Simulation summary

α-quartz SiO2 (space group P3221), vacancy of O, charge +1, spin 1/2, about C1 symmetry, nucleus: O with 2 Si at 1.61 to 1.62 Å, 1.62 Å from the atom with the most spin, the 3rd highest in isotropic coupling's size of 3 such | hybrid DFT (HSE06) (remark: this charge is never the stable one) | smallest-magnitude principal value of the ¹⁷O hyperfine tensor: -40.8 MHz | oxygen-17 hyperfine interaction tensor eigenvalue with the middle absolute value: -42.0 MHz | ¹⁷O principal hyperfine coupling constant (largest in magnitude): -79.1 MHz | core-polarisation term of the isotropic ¹⁷O HFCC: 9.17 MHz
monoclinic HfO$_2$, titanium substituting for hafnium, charge +1, spin 1/2, about C1 symmetry, nucleus: O with 1 Ti at 1.88 Å and 2 Hf at 2.16 to 2.21 Å, 2.6 Å from the atom with the most spin | hybrid DFT (HSE06) | smallest-magnitude principal value of the ¹⁷O hyperfine tensor: 0.33 MHz | oxygen-17 hyperfine interaction tensor eigenvalue with the middle absolute value: -0.48 MHz | ¹⁷O principal hyperfine coupling constant (largest in magnitude): -42.1 MHz | core-polarisation term of the isotropic ¹⁷O HFCC: 12.1 MHz